DFT results

We ran SevenNet-l3i5 (machine-learned potential) on AsBaO2Ta (P4/mmm) and found that its volume is 17.9 Å³ per atom.
When Ba2ZrRuO6 (Fm-3m) (-1% biaxial strain in the (001) plane) is calculated with PBE, the net magnetic moment is 0.20 μB per atom.
We ran SevenNet-l3i5 (machine-learned potential) on ordered V3Al0.5In0.5 (Pm-3) and found that its lowest optical phonon at the zone centre (negative if imaginary) is 109.1 cm⁻¹.
When GeN8Si3Sn2 (Pm) is calculated with SevenNet-l3i5 (machine-learned potential), the volume is 12.9 Å³ per atom.